BeAl2C2 [P-4m2] by r²SCAN → net magnetic moment μ 0.00 Bohr magnetons per atom
Sr3Pt2Cu [Pnma, #62] by r²SCAN → crystallographic density D_x 7.41 g/cm3, energy relative to the most stable decomposition products 15 meV per atom, cohesion energy 4.09 eV atom⁻¹, DOS(E_F) 0.44 per eV per atom
CaScHf3N5 [C2/m, #12] by r²SCAN → compression modulus 222 GPa
FrRu2P2 [I4/mmm, #139], face: (0 0 1) by r²SCAN → average surface energy γ_avg of the Wulff particle 0.66 J m⁻², proportion of the equilibrium particle surface occupied by the dominant facet type 59 %, Wulff shape flatness 3.6, crystal elongation from the Wulff construction 1, degree of sphericity of the equilibrium crystal habit 0.72, E_f of a 5 nm nanoparticle -0.545 eV atom⁻¹